Computed values

| crystal | symmetry | case | method | remark | result |
|---|---|---|---|---|---|
| CdClI | - | sheet | HSE | - | electron affinity (EA) 3.23 eV |
| rhombohedral VS2H | R3m | - | HSE06+D3(BJ) | - | median photon energy hν for optical transitions 4.499 eV |
| rhombohedral CoPt2Pd | R-3m | - | WC | - | DOS near E_F (about ±0.2 eV) 1.061 states/eV per atom; average band velocity magnitude at E_F 4.004 10⁵ m/s; near-E_F spin polarization -33.55 %; maximum atom-resolved spin moment 1.975 μ_B |
| orthorhombic InGa2AlSb4 | Amm2 | neutral point defect V_Sb (next to 1 Al, 2 Ga and 1 In), 32-atom supercell, elemental reference states | r2SCAN+SOC | doubtful: it includes the strain energy of another functional's geometry | formation energy E_f 2.73 eV |
| hexagonal ordered Li3As0.5Sb0.5 | P-6m2 | (11-20)-oriented surface, 6.7-Å-thick slab | GGA-PBEsol | - | E_surf 0.67 J m-2 |
| Pt4S5Te3 | Pm | neutral Pt vacancy (site 1 of 4), 24-atom cell | r2SCAN+rVV10 | - | DOS near E_F (about ±0.4 eV) 0.334 states/eV per atom |
| monoclinic ordered In0.5Ga0.5N | Cc | neutral point defect V_Ga (site 2 of 2), 32-atom supercell, elemental reference states | AM05 | doubtful: it includes the strain energy of another functional's geometry | formation energy E_f 7.49 eV |
| LaPb | I41/amd | (001) surface, 16.6 Å film | GGA-PBEsol | - | E_surf 0.62 J m-2 |
| rhombohedral V3N2 | R-3c | (0001)-oriented surface, 7.1-Å-thick slab | LDA | - | DOS near E_F (about ±0.2 eV) 0.910 states/eV per atom |
| orthorhombic InNiO3 | Pnma | (001)-oriented surface, 7.6-Å-thick slab | HSE | - | ionization potential (IP) 6.97 eV |
| tetragonal Sc2Co2GeSi | P4mm | - | HSE | - | cell volume per atom 15.3 Å^3/atom |
| orthorhombic GeS | Amm2 | neutral point defect H_i, 24-atom supercell | r²SCAN | - | DOS near E_F (about ±0.4 eV) 0.143 states/eV per atom |
| tetragonal ordered Ge0.25Si0.75 | I-42d | (110)-oriented surface, 7.8-Å-thick slab passivated with hydrogen | HSEsol+SOC | - | computed energy band gap 1.78 eV |
| rhombohedral GaAl4P2As3 | R3m | point defect Cd_Ga, 1/4 substitution | r²SCAN | - | lattice parameter a 3.958 Å; unit cell dimension c 48.85 Å; mean dopant-site bond length (CN = 4) 2.570 Å; relative change in mean atomic volume 0.946 % |
| orthorhombic SrLa2Mg3Pd6Hg3 | F222 | - | mBEEF | - | DOS near E_F (about ±0.4 eV) 0.471 states/eV per atom |
| monoclinic ordered SnTe0.125S0.875 | Cm | - | r2SCAN+rVV10 | - | electron effective mass 0.31 m_e |
| orthorhombic RbSr2TaO5 | Immm | - | SevenNet-0 (machine-learned potential) | - | frequency of the lowest Γ-point optical mode (negative values denote imaginary frequencies) 68.83 cm⁻¹ |
| tetragonal PtNiCu2 | P4mm | - | r²SCAN | - | DOS near E_F (about ±0.4 eV) 0.761 states/eV per atom |
| monoclinic HfPt4S4Se6 | Cm | sheet, N = 2 layers | HISS+SOC | - | computed E_g (direct) 1.612 eV |
| BaCoF6 | R-3m | - | MACE-MPA-0 (machine-learned potential) | - | bulk elastic modulus 41 GPa |
| trigonal InZnVF6 | P312 | - | PET-OMat-S (machine-learned potential) | without LO-TO splitting | highest Γ-point phonon frequency 468 cm⁻¹ |
| triclinic VHf4TaC6 | P1 | - | r2SCAN+rVV10 | - | DOS near E_F (about ±0.4 eV) 0.300 states/eV per atom |
| monoclinic As2SSe2 | C2/m | point defect I_Se (3-fold site), 1/12 substitution | r2SCAN+D3(BJ) | - | lattice parameter a 14.07 Å; b 3.659 Å; unit cell dimension c 9.679 Å; mean dopant-site bond length (CN = 3) 3.145 Å; relative change in mean atomic volume 4.824 % |
| BaAu2InSn | I-4m2 | (100) surface, 6.9 Å film | HSEsol | - | vacuum work function 3.63 eV |